## substitutional F at the O site in low-density amorphous InGaZnO₄ (ρ = 5.53 g/cm³), at an O site originally bonded to Ga at 1.87 Å, In at 2.11 Å, In at 2.24 Å, In at 2.42 Å
DD-PBE0 results
remark: a learned potential made the glass; not checked against measurements; one site in one model; includes a lasting rearrangement of the glass
E_CBM - E(+/−): -0.49 eV